DFT results

Formula & Symmetry & Functional & Result \\
\hline
LaMnCoP2 & I-4m2 & r²SCAN & field gradient Vzz (La) -2.40 ×10²¹ V/m²; field gradient's asymmetry (La) 0.11; quadrupole coupling size (La) 11.9 MHz; highest NQR line (La) 2.56 MHz; field gradient Vzz (Mn) 0.91 ×10²¹ V/m²; field gradient's asymmetry (Mn) 0.31 \\
monoclinic V8Cr2Co & C2/m & r²SCAN & field gradient Vzz (Cr) 1.61 ×10²¹ V/m²; field gradient's asymmetry (Cr) 0.05; quadrupole coupling size (Cr) 5.85 MHz; highest NQR line (Cr) 2.92 MHz; field gradient Vzz (Co) 1.89 ×10²¹ V/m²; field gradient's asymmetry (Co) 0.55 \\
hexagonal SrIr3Si2 & P6/mmm & r²SCAN & field gradient Vzz (Sr) 5.17 ×10²¹ V/m²; field gradient's asymmetry (Sr) 0.00; quadrupole coupling size (Sr) 38.1 MHz; highest NQR line (Sr) 6.35 MHz; field gradient Vzz (Si) -2.72 ×10²¹ V/m²; field gradient's asymmetry (Si) 0.00 \\
orthorhombic Mn2Si & Immm & r²SCAN & field gradient Vzz (Mn) 2.49 ×10²¹ V/m²; field gradient's asymmetry (Mn) 0.22; quadrupole coupling size (Mn) 19.8 MHz; highest NQR line (Mn) 5.90 MHz; field gradient Vzz (Si) 3.49 ×10²¹ V/m²; field gradient's asymmetry (Si) 0.04 \\